Calculated properties

Q: What does HSEsol give for HgTe (P4_2/mnm)?
A: The calculated bandgap energy is 0.00 eV.
Measurements on HgTe (zincblende, F-43m) find a band gap of 0.0 eV (298 K, zero-gap, direct).

Q: What does LDA give for GeHf2O8Pb (Cmmm)?
A: The calculated bandgap energy is 0.89 eV.

Q: What does r2SCAN give for CoK2O4Y (Pm)?
A: The calculated bandgap energy is 0.53 eV.

Task: estimate the HSE06 result for 211 MAX phase AlCV2 (-2% axial strain in the [11-20] direction).
Answer: calculated bandgap energy 0.00 eV
When unstrained AlCV2 (MAX phase, P63/mmc) is measured, the band gap is 0 eV (a metal, no gap).